compound; system; theory; remark; stiffness coefficient C44 [GPa]; stiffness coefficient C55 [GPa]; stiffness coefficient C66 [GPa]
Pca2₁ ZrO2 with 6.25% Sc on cation sites, compensated by vacancies on 1.56% of O sites; zero external stress, one Zr30Sc2O63 SQS supercell, one domain, index 1 for the long axis and 3 for the polar axis, pointing along P relative to fluorite; PBEsol; not checked against measurements; 75; 77; 109
Pca2₁ HfO2 with 6.25% Gd on cation sites, compensated by vacancies on 1.56% of O sites; film orientation (001), biaxial strain 0%, alloy model: one Hf30Gd2O63 SQS, domain state: single, tensor axes: 1 = long axis, 3 = P direction from the fluorite reference; PBEsol; not checked against measurements; 85; 80; 117
Pca2₁ Hf0.5Zr0.5O2 with 12.5% Gd on cation sites, compensated by vacancies on 3.12% of O sites; film orientation (111), biaxial strain +2%, alloy model: one Hf14Zr14Gd4O62 SQS, domain state: single, tensor axes: 1 = long axis, 3 = P direction from the fluorite reference; PBEsol; "not checked against measurements; the polar phase is strongly distorted"; 61; 44; 57
Pca2₁ ZrO2 with 3.12% Sr on cation sites, compensated by vacancies on 1.56% of O sites; film orientation (111), biaxial strain +3%, alloy model: one Zr31SrO63 SQS, domain state: single, tensor axes: 1 = long axis, 3 = P direction from the fluorite reference; PBEsol; not checked against measurements; 53; 22; 58
polar orthorhombic (Pca21) Hf0.5Zr0.5O2 with Ti on 6.25% of the cation sites; (001) film at -1% biaxial strain, one quasi-random Hf15Zr15Ti2O64 cell, single domain, axis 1 the long one and 3 along the polarization as counted from fluorite; r²SCAN; not checked against measurements; 91; 88; 135
Pca2₁ HfO2 with 6.25% Sc on cation sites, compensated by vacancies on 1.56% of O sites; film orientation (001), biaxial strain -1%, alloy model: one Hf30Sc2O63 SQS, domain state: single, tensor axes: 1 = long axis, 3 = P direction from the fluorite reference; PBEsol; not checked against measurements; 86; 91; 130
Al,Ta-codoped polar orthorhombic HfO2 (Pca2₁) with 6.25% Al and 6.25% Ta on the cation sites; film orientation (001), biaxial strain 0%, alloy model: one Hf28Al2Ta2O64 SQS, domain state: single, tensor axes: 1 = long axis, 3 = P direction from the fluorite reference; r2SCAN+rVV10; not checked against measurements; 93; 84; 127
Pca2₁ HfO2 with 12.5% Sc on cation sites, compensated by vacancies on 3.12% of O sites; film orientation (001), biaxial strain -2%, alloy model: one Hf28Sc4O62 SQS, domain state: single, tensor axes: 1 = long axis, 3 = P direction from the fluorite reference; PBEsol; not checked against measurements; 79; 78; 119
Y-doped polar orthorhombic (Pca2_1) Hf0.5Zr0.5O2 with Y on 6.25% of cation sites, compensating vacancies on 1.56% and uncompensated vacancies on 1.56% of the O sites; zero external stress, one Hf15Zr15Y2O62 SQS supercell, one domain, index 1 for the long axis and 3 for the polar axis, pointing along P relative to fluorite; r2SCAN+rVV10; not checked against measurements; 85; 80; 117
Pca2₁ Hf0.5Zr0.5O2 with 6.25% Ca on cation sites, compensated by vacancies on 3.12% of O sites; film orientation (001), biaxial strain 0%, alloy model: one Hf15Zr15Ca2O62 SQS, domain state: single, tensor axes: 1 = long axis, 3 = P direction from the fluorite reference; r2SCAN+rVV10; not checked against measurements; 84; 77; 108
polar orthorhombic (Pca21) ZrO2 with Al on 6.25% of the cation sites, Si on 3.12% of the cation sites and compensating vacancies on 1.56% of the O sites; stress-free, one quasi-random Zr29Al2SiO63 cell, single domain, axis 1 the long one and 3 along the polarization as counted from fluorite; r²SCAN; "not checked against measurements; the polar phase is strongly distorted"; 70; 37; 66
Pca2₁ ZrO2 with 6.25% Y on cation sites, compensated by vacancies on 1.56% of O sites; film orientation (111), biaxial strain +2%, alloy model: one Zr30Y2O63 SQS, domain state: single, tensor axes: 1 = long axis, 3 = P direction from the fluorite reference; r²SCAN; not checked against measurements; 71; 43; 82
HfO2 (polar orthorhombic, Pca2_1) co-doped with La on 3.12% and Gd on 3.12% of cation sites, with charge-compensating vacancies on 1.56% of the O sublattice; zero external stress, one Hf30LaGdO63 SQS supercell, one domain, index 1 for the long axis and 3 for the polar axis, pointing along P relative to fluorite; LDA; not checked against measurements; 91; 92; 127
polar Pca2₁ HfO2 with anion-site N at 9.38% and charge-compensating O vacancies at 4.69% of the O sites; fully relaxed (zero stress), Hf32O55N6 supercell, single ferroelectric domain, Voigt axes 1 ∥ long lattice vector and 3 ∥ P counted from fluorite; HSE06; "not checked against measurements; the polar phase is strongly distorted"; 81; 70; 102
polar orthorhombic (Pca21) Hf0.5Zr0.5O2 with Ca on 3.12% of the cation sites and compensating vacancies on 1.56% of the O sites; (111) film at -3% biaxial strain, one quasi-random Zr16Hf15CaO63 cell, single domain, axis 1 the long one and 3 along the polarization as counted from fluorite; r²SCAN; not checked against measurements; 86; 84; 120
polar orthorhombic (Pca21) HfO2 with Y on 6.25% of the cation sites and compensating vacancies on 1.56% of the O sites; stress-free, one quasi-random Hf30Y2O63 cell, single domain, axis 1 the long one and 3 along the polarization as counted from fluorite; r²SCAN; not checked against measurements; 90; 81; 121
polar orthorhombic (Pca21) HfO2 with La on 6.25% of the cation sites and Nb on 6.25% of the cation sites; (001) film at 0% biaxial strain, one quasi-random Hf28La2Nb2O64 cell, single domain, axis 1 the long one and 3 along the polarization as counted from fluorite; r2SCAN+rVV10; not checked against measurements; 92; 88; 127
Pca2₁ ZrO2 with 6.25% Lu on cation sites, compensated by vacancies on 1.56% of O sites; film orientation (111), biaxial strain 0%, alloy model: one Zr30Lu2O63 SQS, domain state: single, tensor axes: 1 = long axis, 3 = P direction from the fluorite reference; r2SCAN+rVV10; not checked against measurements; 81; 79; 113
Pca2₁ ZrO2 with 6.25% Gd on cation sites, compensated by vacancies on 1.56% of O sites; film orientation (111), biaxial strain -2%, alloy model: one Zr30Gd2O63 SQS, domain state: single, tensor axes: 1 = long axis, 3 = P direction from the fluorite reference; PBEsol; "not checked against measurements; the polar phase is strongly distorted"; 57; 57; 89
polar orthorhombic (Pca21) Hf0.5Zr0.5O2 with Ho on 6.25% of the cation sites and compensating vacancies on 1.56% of the O sites; stress-free, one quasi-random Hf15Zr15Ho2O63 cell, single domain, axis 1 the long one and 3 along the polarization as counted from fluorite; HSE06; not checked against measurements; 88; 75; 114
Pca2₁ HfO2 with 6.25% Nd on cation sites, compensated by vacancies on 1.56% of O sites; film orientation (001), biaxial strain +2%, alloy model: one Hf30Nd2O63 SQS, domain state: single, tensor axes: 1 = long axis, 3 = P direction from the fluorite reference; r²SCAN; not checked against measurements; 83; 47; 91
Hf0.5Zr0.5O2, polar orthorhombic phase (Pca21); film orientation (011), biaxial strain -3%, alloy model: one Hf16Zr16O64 SQS, domain state: single, tensor axes: 1 = long axis, 3 = P direction from the fluorite reference; PBEsol; not checked against measurements; 80; 97; 141
polar orthorhombic (Pca21) ZrO2; (101) film at -1% biaxial strain, single domain, axis 1 the long one and 3 along the polarization as counted from fluorite; LDA; not checked against measurements; 90; 99; 138
Gd,Nb-codoped polar orthorhombic Hf0.5Zr0.5O2 (Pca2₁) with 12.5% Gd and 12.5% Nb on the cation sites; zero external stress, one Hf12Zr12Gd4Nb4O64 SQS supercell, one domain, index 1 for the long axis and 3 for the polar axis, pointing along P relative to fluorite; r²SCAN; not checked against measurements; 81; 69; 110